{"formula": "cubic ordered Mg0.75Cd0.25Te", "sg": "P-43m", "case": "point defect Cu_i, ordered alloy, chemical potentials referenced to the elemental phases", "xc": "rev-vdW-DF2 with HSE06 band edges", "remark": "a lower state may be missing; not checked against measurements", "ΔH_f (E_F = E_VBM + E_g/2) [eV]": 0.99, "lowest-formation-energy charge state at midgap [e]": 1}
{"formula": "a C dangling bond (backed by three C, a C on a Si site of the top layer) with added O near the interface of SiO2 on the polar faces of 4H-SiC (model 4)", "case": "1.1 Å into the 4H-SiC from interface 1, the Si face, (0001), of 4H-SiC against SiO2", "xc": "HSE06 hybrid DFT", "remark": "one site in one model; a lower structure may be missing; the passivant also bonds to other atoms; the defect moves or rebonds away from this site; this method missed its lab check", "position of the +1/0 charge transition level relative to the valence-band maximum of 4H-SiC [eV]": 1.15}